Ti2Fe (space group I4/mmm)
functional: r2SCAN+rVV10
D(E) averaged from about 0.2 eV below to about 0.2 eV above EF: 1.053 states/eV per atom
⟨vF⟩: 2.624 10⁵ m/s